wurtzite GaN (P63mc), Mn on Ga's site next to O on N's site, charge +1, spin 2, about Cs symmetry, nucleus: Ga with 4 N at 1.94 to 1.95 Å, 3.11 Å from the atom with the most spin, mean of 2 alike / DD-PBE0 on HSE06 geometries / quadrupole coupling eQVzz/h of ⁶⁹Ga: 4.90 MHz / net spin on the atom (in its Voronoi cell): 0.011 electrons